Simulation summary

According to r2SCAN, hydrogen substituting for oxygen (H_O) in amorphous InGaZnO4 generated with a cooling rate of 3 K/ps (charge -1, with H bonded to Zn at 1.78 Å, In at 1.93 Å, Zn at 2.16 Å, and 2.55 Å from the nearest O) (remark: a learned potential made the glass; this method's wavenumbers just missed their lab check) has a highest harmonic vibrational frequency of H of 1328 1/cm and a q_Bader(H) of -0.48 e.

According to CCSD(T)//PBE0-D3(BJ), the gas-phase reaction Al(iPr-amd)I2 → AlI2 + iPr-amd (iPr-amd: N,N'-diisopropylacetamidinate) (remark: not checked against measurements) has a 298 K enthalpy of reaction of 518.0 kJ/mol.

According to r2SCAN+rVV10 with PBEsol's Born charges and ε∞, CaTiO3 perovskite ((001) film at +3% biaxial strain, space group Pmn21, pseudocubic axes a ≤ b, single domain at 0 K and fixed strain) (remark: this method missed its lab check; the cell is polar, so this may be a frozen ferroelectric's response; r2SCAN+rVV10 overestimates undoped CaTiO3's permittivity) has an effective out-of-plane k value over ±1 MV/cm of 56.3, an induced out-of-plane polarisation at a field of 1 MV/cm of 4.90 μC cm⁻² and a stored energy density U (E = 1 MV/cm, out of plane) of 2.42 J/cm³.

According to ωB97M-V//ωB97X-D3(BJ), the abstraction reaction Ti(CH3)Cl3 + H → Ti(CH3)Cl2 + HCl in the gas phase has an Eckart tunnelling factor κ at 100 °C for the highest TS of 1.1, an Eckart tunnelling factor κ at 200 °C for the highest TS of 1, an Eckart tunnelling factor κ at 300 °C for the highest TS of 1 and an Eckart tunnelling factor κ at 400 °C for the highest TS of 1.

According to r2SCAN, F migration by the interstitial mechanism in Rh [Fm-3m] (remark: not checked against measurements) has a migration barrier for 3D diffusion without ZPE correction of 1.03 eV and an E_m (3D diffusion, with ZPE) of 0.97 eV.

According to one-shot HSE06 on r2SCAN+rVV10 orbitals and geometries, a free-standing (100) slab of polar orthorhombic (Pca21) HfO2 with 6 cation layers (polar axis c, 1×2 cell, bare, doped with 2 Al for Hf and 1 O vacancy per 51 Å² cell, dopants in the middle layers) (remark: not checked against measurements; the doped film is only metastable; the k-mesh can miss a band edge) has an ionization energy of the surface with the higher vacuum level of 8.45 eV, an ionization potential (IP) at the face with the lower vacuum level of 8.11 eV, a depth of the conduction band minimum below the higher of the two surface vacuum levels of 3.11 eV, an electron affinity (EA) on the lower-vacuum-level side of 2.78 eV and a computed E_g (counting any surface states) of 5.3 eV.

According to r2SCAN, an In atom (bonded to 5 O at 2.10 to 2.15 Å) in amorphous multicomponent oxide with In, Ga and Zn cations in a mole ratio of 2:1:2 (melt-quench model no. 3, without defects) (remark: such values missed their lab check, which had only other elements; a learned potential made the glass) has a C_Q (e²qQ/h) of ¹¹⁵In of 205 MHz and a quadrupolar asymmetry parameter η_Q of 0.21.

At the r2SCAN level, Mg [I4/mmm] (r2SCAN structure) (remark: in the main functional it relaxed into a higher symmetry; the lattice has imaginary phonons at 295 K in one or more functionals) shows an average Fermi velocity of 13.0 ×10⁵ m/s.

At the r2SCAN+rVV10 level, H-adsorbed diamond(100) (θ = 23.7 H/nm², clean starting surface: 2×1, symmetric dimers) (surface area of 1.01 nm² per cell) (remark: a rebuilt layer, which a real surface needn't reach; from a provisional projection; r2SCAN+rVV10's magnetism here may be an artefact) shows a mean ICOHP of the intact C–C back bonds before modification, for surface C bonded to 1 H of the added atoms of -12.16 eV and a mean ICOHP of the intact C–C back bonds after modification, for surface C bonded to 1 added H of -10.42 eV.

At the r2SCAN+rVV10 level, an adatom of Al on free-standing monolayer 1T-HfSe2 (remark: depends on the cell's size; not checked against measurements) shows a formation energy of the neutral defect relative to bulk fcc Al of 1.43 eV.

At the ωB97M-V without VV10//ωB97X-D3(BJ) level, gaseous FeF(CO) (name: carbonylfluoroiron) (remark: not checked against measurements) shows a static isotropic electronic polarizability α_iso of 7.25 Å^3.

At the HSE06 ΔSCF on r2SCAN geometries level, a P-on-Si substitution in ZrSiO4 [I41/amd] (charge +1, atom: Zr with 8 O at 2.12 to 2.36 Å, 3.0 Å from the defect) (remark: such values missed their lab check, which had only other elements) shows a Zr 3d binding energy shift with respect to the pristine bulk of 0.46 eV.

According to ωB97M-V//ωB97X-D3(BJ), gaseous WF2(OH)⁻ (triplet, anion of: difluoro(hydroxo)tungsten) (remark: the singlet is spin-contaminated, so the true gap is probably about twice this) has a ΔE(triplet → singlet) excluding zero-point energy of 0.36 eV.

At the scalar-relativistic r2SCAN level, an isolated neutral He–Sr atom pair (lowest state identified, atoms colliding head-on, vs. initial relative kinetic energy) (remark: not checked against measurements) shows a distance of closest approach r_0 at E = 1000 eV of 0.2491 Å and a distance of closest approach r_0 at E = 3000 eV of 0.1414 Å.

At the HSE06 on r2SCAN+rVV10 geometries level, an unsupported 6-cation-layer HfO2 (100) slab cleaved from the monoclinic P21/c phase (4 H2O adsorbed on each surface per 27 Å² cell) (remark: not checked against measurements; some molecules are loosely bound and turn easily; sensitive to the arrangement of H; the k-mesh can miss a band edge) shows an average ionization potential of the two surfaces of 8.50 eV, an E_ea averaged over the two sides of 2.71 eV and a computed E_g (counting any surface states) of 5.8 eV.

According to PBEsol, rocksalt-structured GaN with substitutional Gd at a cation fraction of 4.17% (0 GPa, Ga46Gd2N48 quasirandom supercell, single configuration) (remark: the same calculation in r2SCAN+rVV10 missed its lab check) has an energy above the wurtzite phase of 793.0 meV per formula unit.

At the RPBE//r2SCAN+rVV10 level, the reaction Br(g) → Br(surface) on initially clean Cu(110) after adsorption of 2.8 Br atoms per nm² (surface area of 0.72 nm² per cell) (remark: r2SCAN+rVV10 missed its lab check) shows a cumulative average reaction energy up to this coverage, starting from zero of -2.75 eV.

According to detailed balance with unit sticking on optB88-vdW//rev-vdW-DF2, SiH2I2 adsorbed on Si-terminated IrSi(011) (axes b < a < c) (remark: the same calculation in rev-vdW-DF2 missed its lab check on binding energies; some starts fell apart, so it may be short-lived) has a log10 of the desorption rate constant in s⁻¹ at 200 °C of 8.7, a log10 of the desorption rate constant in s⁻¹ at 300 °C of 10.0 and a log10 of the desorption rate constant in s⁻¹ at 400 °C of 10.9.

According to r2SCAN, InP (space group F-43m) doped with Si to 1.2×10²¹ cm⁻³ (6.25% substitution of P) (periodically arranged neutral impurities, cell dimensions from r2SCAN+rVV10 for the undoped crystal, no spin-orbit interaction) (remark: not checked against measurements) has a dopant scattering strength for holes 0.25 eV from the band edge at scattering vector 0.76 Å⁻¹, as rms matrix element times cell volume of 130 eV Å³.

According to r2SCAN molecular dynamics, the recoil ejection of C from the surface of pristine TiC(100) (outermost C atom with 5 C-Ti bonds to the surface, 9.722 eV recoil along the outward surface normal, 0.75 nm² cell, 0 K, single trajectory) has an attractive force drawing C back to the surface after 4.38 fs of 3.14 eV/Å, an attractive force drawing C back to the surface after 9.17 fs of 4.91 eV/Å, an attractive force drawing C back to the surface after 13.88 fs of 3.55 eV/Å, an attractive force drawing C back to the surface after 20.71 fs of 2.21 eV/Å, an attractive force drawing C back to the surface after 28.97 fs of 1.73 eV/Å and an attractive force drawing C back to the surface after 37.34 fs of 1.27 eV/Å.

At the LC-ωPBE-D3(BJ)/SMD//B3LYP-D4 level, the aqueous cleavage of the Si-N bond of Si(NH2)3-NHSi(OH)3 (a cluster model of silicon nitride) by water (3 further explicit waters, in pure water, associative path) (remark: this method missed its lab check; probably overstates the barrier, as another protonated group would leave first; ωB97M-V's Si-N barriers are far below those from measured etch rates) shows a maximum Gibbs energy rise from the reactants or any on- or off-path minimum to a later transition state at 25 °C of 61.7 kJ/mol and a lg(k/s⁻¹) per bond from Eyring theory in pure H2O at 25 °C of 2.0.

According to HSE06-D3(BJ)//r2SCAN+rVV10, the etch step F2(g) → F (on a further Ge) + F (on its neighbour Ge and a further Ge), with the surface's Ge-Ge parted (the first reaction of F2 near the Si-Ge back bond of (*Ge)2SiF2; once the site has reacted with 1 F2) on Si0.5Ge0.5(100)(2×1) with one F per dimer atom (at a site where one Ge atom starts bonded to Si at 2.37, Ge at 2.43, Ge at 2.44, Ge at 2.44 Å, 1.22 nm² cell) (remark: not checked against measurements; one random arrangement of the alloy) has a ΔE_ads before reaction (negative if bound) of -0.04 eV and an energy of reaction, separated reactants to product of -4.28 eV.

At the ωB97X-D3(BJ) level, gaseous Ta(SH)4 (name: tetrakis(sulfanyl)tantalum) shows a zero-point vibrational energy (ZPVE) of 0.999 eV.

According to PBEsol, wurtzite-type AlN with boron substituted on 8.33% of the cation sites ((0001) film, biaxial strain ε = +2%, one quasi-random cation arrangement in an Al44B4N48 cell) (remark: not checked against measurements) has a c-axis longitudinal speed of sound under open-circuit conditions of 10.50 km s⁻¹.